DFT results

ZnHf3O (space group Cmcm), on the lattice of Hf3NiO
functional: HISS
calculated band gap: 0.0 eV

Au3V2 (space group I4/mmm), on the lattice of Nb2Au3
functional: PBEsol
calculated band gap: 0.0 eV